Formula & Symmetry & Method & Result \\
\hline
Th$_{2}$C(10$\bar{1}$7) & R$\bar{3}$m & r2SCAN+rVV10 & electron work function 2.92 eV \\
YMgSiO4F & C2/c & HSE06 & theoretical band-gap energy 7.12 eV \\